DFT results

compound & symmetry & case & method & remark & result \\
\hline
OsAl intermetallic & Pm$\bar{3}$m & free-standing (110) nanofilm (thickness 1.06 nm), at 300 K, for charge transport in the [1$\bar{1}$0] direction in a slab of 5 atomic planes & r2SCAN meta-GGA & not checked against measurements & width-normalized ballistic conductance 13.1 G₀/nm; ballistic conductance per unit cross-sectional area 0.955 ×10¹⁵ S/m²; ballistic conductance per unit area relative to bulk 0.703; electrical conductivity normalized to the bulk value for the same constant relaxation time 0.529 \\
O vacancy near the interface of amorphous HfO$_2$ on monolayer WS$_2$ & - & 3-coordinated site (all Hf) in amorphous HfO$_2$, 6.1 Å away from interface 1 & HSE06+D3(BJ) & one site in one model; one charge is only metastable; this method missed its lab check & total mass-weighted displacement, +1/0 5.7 amu^½ Å \\
hydroxylated (101) surface of α-cristobalite SiO$_2$, 4.9 OH nm⁻², all single silanols & - & reaction O-SbCl2* + H → O-SbCl* + HCl (ligand's removal by a hydrogen atom; following O-H* + SbCl3 → O-SbCl2* + HCl; the grafted Sb is bonded to one O of the surface), cell cross-section 1.63 nm² parallel to the surface & HSE06-D3(BJ)//r2SCAN+rVV10 & not checked against measurements & binding energy before reaction (negative if bound) -0.03 eV; energy of reaction between isolated reactants and isolated products -0.65 eV; best-site reaction energy including product desorption, from separated reactants to separated products (best of the sites found) -0.79 eV; E(adsorbed products) − E(separated reactants), before desorption -1.07 eV; E$_{des}$ (product) 0.42 eV \\
Al(CH3CH(CH2)CH3)3 adsorbed on Al/Sc-terminated Al3Sc(111) precovered with 2.5 CH3CH(CH2)CH3 per nm² & - & 2.03 nm² of surface per periodic cell & r2SCAN+rVV10//rev-vdW-DF2 & the same calculation in rev-vdW-DF2 missed its lab check on clean surfaces & energy of adsorption (negative = exothermic) -1.25 eV; change in adsorbate binding energy from the clean surface (positive = weakened, negative = strengthened) 0.34 eV \\